Computed values

Q: What does r²SCAN+rVV10 give for orthorhombic Sr3In2P4 in Pnnm?
A: The formation enthalpy is -1.02 eV/atom.

Q: What does HSE06 give for rhombohedral ScInS2 in R-3m?
A: The calculated band-gap energy is 0.82 eV.

Task: estimate the r²SCAN+rVV10 result for La2Si2O7 in C2/m.
Answer: calculated band-gap energy 5.01 eV

Task: estimate the RPA, on RPBE's structures result for a (0001)-oriented surface of trigonal IrTe2 (iridium ditelluride) in P-3m1.
Answer: ΔE_ads of OH at the RPA level 0.80 eV

Task: estimate the r²SCAN result for orthorhombic FeAlB in Cmcm.
Answer: compression modulus 180 GPa

Task: estimate the rev-vdW-DF2 result for monoclinic Ga8TiGe3Br32 in C2/m.
Answer: formation enthalpy -0.76 eV/atom

Task: estimate the r²SCAN result for monoclinic CsGaS3 in P2_1/c.
Answer: atomic volume 29.9 Å³ per atom

Q: What does r²SCAN give for monoclinic Zr5As2Te4 in C2/m?
A: The shear modulus of elasticity is 41 GPa and the E is 105 GPa.

Q: What does RPBE give for the (100) surface of YPt8P2 in C2/m (slab: large)?
A: The RPBE-calculated sulfur adsorption energy ΔE_S* is -1.628 eV.

Q: What does r²SCAN+rVV10 give for tetragonal La2BiO2 in I4/mmm?
A: The elongation of the Wulff polyhedron is 1.02, the flatness of the crystal's equilibrium form is 1, the Wulff area fraction of the main facet family is 45 %, the weighted surface energy γ̄ (Wulff shape) is 0.89 J m-2, the formation energy of a 5 nm nanoparticle is -2.794 eV/atom and the sphericity (Wulff construction) is 0.92.

Task: estimate the r²SCAN result for the (111) surface of Sc2Ni6Ge in C2/m (no spin).
Answer: γ_surf 1.94 J m-2

Task: estimate the r²SCAN result for a (1 3 0)-oriented surface of orthorhombic CeRhZn2 in Cmcm.
Answer: work function 3.33 eV

Q: What does r²SCAN give for monoclinic Lu2Hf2O7 (lutetium hafnate) in C2/m?
A: The compression modulus is 119 GPa.

Q: What does PBEsol give for a (1 1 1)-oriented surface of orthorhombic Mo2BC (molybdenum borocarbide) in Cmcm?
A: The γ_surf is 2.13 J m-2.

Task: estimate the r²SCAN result for MoRu2 in Cmcm.
Answer: shear modulus of elasticity 150 GPa and E 388 GPa

Task: estimate the r²SCAN result for monoclinic MgPdAu4 in C2/m.
Answer: D_calc 15.06 g/cc, formation energy with respect to competing phases 28 meV/atom, cohesive energy (E_coh) 3.56 eV/atom and electronic DOS g(EF) 0.28 per eV per atom